First-principles data

At the RPBE level, the (10-10) hexagonal GaTi2N surface in P63/mmc, #194 shows an adsorption energy of CO by RPBE of -1.01 eV.